{"compound": "pristine surface of amorphous Al2O3", "system": "Cl atom (in Cl3Ti; bonded to Ti; Cl-Ti 2.22 Å) of reacted TiCl4 (split into Cl3Ti (on Al and O) and Cl (on Al)), coverage 0.90 per nm²", "method": "PBEsol ΔSCF on r2SCAN+rVV10 geometries", "remark": "not checked against measurements; one small patch, and a learned potential made the glass; other products may be lower", "Cl 2p3/2 core-level shift with respect to Ti-bound Cl in gaseous TiCl4 [eV]": -1.18}
{"compound": "a-Si3N4 with 4.3 NH2 sites and 4.3 NH sites per nm² of surface", "system": "Cl atom (bonded to Si; accepting an H bond from N; Cl-Si 2.08 Å; one of 2 alike) of intact adsorbed SiHCl3, coverage 0.86 per nm²", "method": "r2SCAN ΔSCF on r2SCAN+rVV10 geometries", "remark": "not checked against measurements; one small patch, and a learned potential made the glass; the surface is metastable, as it has a lower form", "Cl 2p3/2 core-level shift with respect to Si-bound Cl in gaseous SiHCl3 [eV]": -2.64, "initial-state contribution to the chlorine 2p3/2 chemical shift from chlorine bonded to silicon in SiHCl3 vapour [eV]": -1.42, "final-state relaxation contribution to the Cl 2p3/2 chemical shift from chlorine bonded to silicon in the free SiHCl3 molecule [eV]": -1.22}
{"compound": "clean Ir(111)", "system": "Cl atom (bonded to 3 Ir of the surface) of reacted SiMeCl3 (split into CH3Cl2Si (on Ir) and Cl (on Ir)), coverage 0.98 per nm²", "method": "r2SCAN ΔSCF on r2SCAN+rVV10 geometries", "remark": "not checked against measurements; other products may be lower", "core-level Cl 2p3/2 binding-energy shift (relative to Cl bonded to Si in gaseous SiMeCl3, after adding the adsorbate-free surface's work function) [eV]": -1.97, "initial-state part of the Cl 2p3/2 shift (relative to Cl bonded to Si in gaseous SiMeCl3, after adding the adsorbate-free surface's work function) [eV]": 1.75, "final-state (screening) part of the Cl 2p3/2 shift (relative to Cl bonded to Si in gaseous SiMeCl3, after adding the adsorbate-free surface's work function) [eV]": -3.72}
{"compound": "bare, unpassivated (001) surface of the C54 polymorph of TiSi2", "system": "Cl atom (bonded to Si, and to Ti of the surface; one of 2 alike) of intact adsorbed SiHCl3, coverage 0.64 per nm²", "method": "r2SCAN ΔSCF on r2SCAN+rVV10 geometries", "remark": "not checked against measurements; the thin slab distorts; the surface is metastable, as it has a lower form; at best metastable, as a reacted form is lower", "ΔBE(Cl 2p3/2) vs. Cl bonded to Si in SiHCl3(g) (adsorbate-free surface work function Φ added) [eV]": -1.71, "initial-state component of the Cl 2p3/2 binding energy shift with respect to Cl bound to Si in gaseous SiHCl3, vacuum-referenced by adding the adsorbate-free surface's work function [eV]": 1.01, "Cl 2p3/2 final-state shift (screening part only) vs. Si-bonded Cl in SiHCl3(g), after adding the adsorbate-free surface work function [eV]": -2.72}
{"compound": "bare RuAl(110)", "system": "Cl atom (in Cl3MoO; bonded to Mo, and to Al and Ru of the surface) of reacted MoOCl4 (split into Cl3MoO (on Al and Ru) and Cl (on Al and Ru)), coverage 1.00 per nm²", "method": "r2SCAN ΔSCF on r2SCAN+rVV10 geometries", "remark": "not checked against measurements; other products may be lower", "ΔBE(Cl 2p3/2) vs. Cl bonded to Mo in MoOCl4(g) (adsorbate-free surface work function Φ added) [eV]": -2.51, "initial-state component of the Cl 2p3/2 binding energy shift with respect to Cl bound to Mo in gaseous MoOCl4, vacuum-referenced by adding the adsorbate-free surface's work function [eV]": -0.10, "Cl 2p3/2 final-state shift (screening part only) vs. Mo-bonded Cl in MoOCl4(g), after adding the adsorbate-free surface work function [eV]": -2.41}
{"compound": "Ru(0001), with a quarter layer of O in hcp hollows (2×2)", "system": "Cl atom (bonded to Zr, and to Ru of the surface; one of 2 alike) of intact adsorbed ZrCl4, coverage 0.99 per nm²", "method": "r2SCAN ΔSCF on r2SCAN+rVV10 geometries", "remark": "not checked against measurements", "ΔBE(Cl 2p3/2) vs. Cl bonded to Zr in ZrCl4(g) (adsorbate-free surface work function Φ added) [eV]": -2.31, "initial-state component of the Cl 2p3/2 binding energy shift with respect to Cl bound to Zr in gaseous ZrCl4, vacuum-referenced by adding the adsorbate-free surface's work function [eV]": 0.15, "Cl 2p3/2 final-state shift (screening part only) vs. Zr-bonded Cl in ZrCl4(g), after adding the adsorbate-free surface work function [eV]": -2.46}
{"compound": "a-HfO2 functionalized with OH at 6.7 groups/nm²", "system": "Cl atom (in Cl2HHfO; bonded to Hf; one of 2 alike) of the adsorbed product of the step O-HfCl3* + H2O → O-HfCl2(OH)* + HCl (earlier: HfCl4 binds at O-H and loses Cl as HCl), coverage 0.84 per nm²", "method": "PBEsol ΔSCF on r2SCAN+rVV10 geometries", "remark": "not checked against measurements; one small patch, and a learned potential made the glass; the product may have lower forms", "Cl 2p3/2 core-level shift with respect to Hf-bound Cl in gaseous HfCl4 [eV]": -2.81}
{"compound": "clean Cu(111)", "system": "Cl atom (bonded to Al) of intact adsorbed AlCl3, coverage 1.14 per nm²", "method": "r2SCAN ΔSCF on r2SCAN+rVV10 geometries", "remark": "not checked against measurements", "ΔBE(Cl 2p3/2) vs. Cl bonded to Al in AlCl3(g) (adsorbate-free surface work function Φ added) [eV]": -3.15, "initial-state component of the Cl 2p3/2 binding energy shift with respect to Cl bound to Al in gaseous AlCl3, vacuum-referenced by adding the adsorbate-free surface's work function [eV]": -0.81, "Cl 2p3/2 final-state shift (screening part only) vs. Al-bonded Cl in AlCl3(g), after adding the adsorbate-free surface work function [eV]": -2.34}
{"compound": "bare amorphous InGaZnO4", "system": "Cl atom (bonded to Si, and to Zn of the surface) of intact adsorbed SiH2Cl2, coverage 0.86 per nm²", "method": "HSE06 ΔSCF on r2SCAN+rVV10 geometries", "remark": "not checked against measurements; one small patch, and a learned potential made the glass; at best metastable, as a reacted form is lower", "Cl 2p3/2 core-level shift with respect to Si-bound Cl in gaseous SiH2Cl2 [eV]": 0.46}
{"compound": "(0001) face of low quartz (α-SiO2), terminated by geminal silanols at 9.7 per nm²", "system": "Cl atom (bonded to Ta; Cl-Ta 2.26 Å) of intact adsorbed TaCl5, coverage 0.70 per nm²", "method": "HSE06 ΔSCF on r2SCAN+rVV10 geometries", "remark": "not checked against measurements", "Cl 2p3/2 core-electron binding energy shift (ΔCEBE) from Cl attached to Ta by a bond of 2.27 Å in gaseous TaCl5 [eV]": -0.94}
{"compound": "Mo(110), with half a layer of O in threefold hollows (2×1)", "system": "Cl atom (bonded to Mo, and to 2 Mo of the surface; one of 2 alike) of intact adsorbed MoCl5, coverage 0.89 per nm²", "method": "RPBE ΔSCF on r2SCAN+rVV10 geometries", "remark": "not checked against measurements; partly dissociated, with a bond stretched by over 18%; at best metastable, as a reacted form is lower", "ΔBE(Cl 2p3/2) vs. Cl bonded to H in HCl(g) (adsorbate-free surface work function Φ added) [eV]": -3.46}
{"compound": "bixbyite In2O3 exposing an adsorbate-free (111) plane", "system": "Cl atom (in Cl3Hf; bonded to Hf; Cl-Hf 2.37 Å) of the adsorbed product of the step HfCl4 → HfCl3* + Cl*, coverage 0.56 per nm²", "method": "r2SCAN ΔSCF on r2SCAN+rVV10 geometries", "remark": "not checked against measurements; the product may have lower forms", "Cl 2p3/2 core-level shift with respect to Hf-bound Cl in gaseous HfCl4 [eV]": -3.07, "initial-state contribution to the chlorine 2p3/2 chemical shift from chlorine bonded to hafnium in HfCl4 vapour [eV]": -2.01, "final-state relaxation contribution to the Cl 2p3/2 chemical shift from chlorine bonded to hafnium in the free HfCl4 molecule [eV]": -1.06}